{"compound": "h-magnesium monoxide", "space_group": "P6₃/mmc", "system": "(0001) facet, film thickness 6.3 Å", "method": "GGA-PBEsol", "ionisation energy [eV]": 5.6, "observed": "MgO (Fm-3m): ionisation energy 9.1 eV (UPS)"}
{"compound": "β-NbNO", "system": "(001) facet, film thickness 10.2 Å", "method": "PBE0@PBE", "ionisation energy [eV]": 7.9}
{"compound": "wurtzite germanium carbide", "system": "(101̄0) facet, 14.0-Å-thick slab passivated with hydrogen", "method": "GGA-PBEsol", "ionisation energy [eV]": 4.3}
{"compound": "2H-aluminum monophosphide", "system": "(112̄0) facet, film thickness 3.9 Å", "method": "r2SCAN+D3(BJ)", "ionisation energy [eV]": 6.2}